Computed values

* monoclinic ordered Ge2.5Si0.5N4 (space group Pm, no. 6), neutral H(i), 28-atom supercell: PBE maximum host-atom displacement 0.309 angstrom
* orthorhombic ReMoS2Te2 (space group Imm2, no. 44), neutral Re(i), 24-atom supercell: r2SCAN maximum host-atom displacement 0.751 angstrom
* In3AlN4 (space group R3m), neutral In vacancy (site 1 of 3), 32-atom cell: PBE maximum host-atom displacement 0.287 angstrom
* rhombohedral germanium telluride, neutral Ge(i), 32-atom supercell: PBEsol maximum host-atom displacement 0.455 angstrom